Calculated properties

Task: estimate the GGA-PBE result for SnSi2CGe2 (Cm) (+2.4% biaxial strain in the (001) plane, other dimensions held) (remark: doubtful).
Answer: density of states within about 0.2 eV of the Fermi level 0.153 states/eV per atom

Task: estimate the GGA-PBE result for Ba2AlNbO6 (Fm-3m, no. 225).
Answer: calculated smallest direct gap 2.970 eV

Q: What does mBJ give for HfSiC2 (P6_3mc, no. 186)?
A: The mean electron mass is 0.40 electron masses.

Task: estimate the MACE-MPA-0 (machine-learned potential) result for TaTiWMo (Pmmn, no. 59) (-3% uniaxial deformation along [100]).
Answer: energy relative to the unstrained cell 12.14 meV/atom and uniaxial stress, positive in tension -7.596 GPa

Q: What does r²SCAN give for Cs2SnF6 (Fm-3m)?
A: The energy of formation is -3.0 eV per atom.

Task: estimate the SevenNet-0 (machine-learned potential) result for Y3ScO6 (R3).
Answer: energy of formation -3.5 eV per atom

Task: estimate the GGA-PBEsol result for GdYbAl2O6 (P-3m1, no. 164) (2.5 GPa).
Answer: change in volume -1.288 %

Task: estimate the HSE06@PBE result for Ca2NH (P-3m1, no. 164) (keeping the Ca2NF lattice).
Answer: calculated band gap 2.9 eV

Task: estimate the LDA result for CuNi3 (Pm-3m) (at 8 GPa) (remark: doubtful).
Answer: net moment 0.3 μB per atom

Task: estimate the MACE-MPA-0 (machine-learned potential) result for ScTaNi2Ga2 (Pmc21).
Answer: volume 15 Å³ per atom

Q: What does GGA-PBE give for LiAg2Al (Fm-3m, no. 225) (keeping the LiAg2In lattice)?
A: The bulk modulus is 34 GPa.

Task: estimate the GGA-PBE result for ordered CdS0.8Se0.2 (R3m, no. 160) (6 GPa).
Answer: volume 24 Å³ per atom